First-principles data

PET-OMAD-S (machine-learned potential) gives B<sub>12</sub>AsP (R3m) a shear modulus (Hill average) of 166.8 GPa, a Young's modulus (Hill average) of 379.1 GPa, a highest zone-centre vibration of the computed cell of 976.2 cm⁻¹, an energy of mixing from B6P and B6As in the R-3m structure of 4.171 meV/atom, a Poisson's ratio (Hill average) of 0.136 and a longitudinal speed of sound in a polycrystal of 11.25 km/s.